First-principles data

Q: What does rev-vdW-DF2 give for HfTi2Os3Al6 (Imm2) (remark: doubtful: it includes the strain energy of another functional's geometry)?
A: The formation energy per atom is -0.49 eV per atom.

Q: What does SG4 give for AgSbSe (No. 12) (on the lattice of AgSbTe)?
A: The N(E) within ~0.2 eV of EF is 0.313 states/eV per atom.